Calculated properties

F on O's site in amorphous InGaZnO4, at an O site originally bonded to Ga at 1.91 Å, In at 2.14 Å, In at 2.26 Å, In at 2.33 Å; HISS (remark: a learned potential made the glass; not checked against measurements; one site in one model); reaction energy of filling the O vacancy (negative if favourable) (from ½F2, charge 0 when empty and +1 when filled, Fermi level at the conduction band minimum) -5.25 eV; reaction energy of filling the O vacancy (negative if favourable) (from ½F2, charge +2 when empty and +1 when filled, Fermi level at the conduction band minimum) -5.61 eV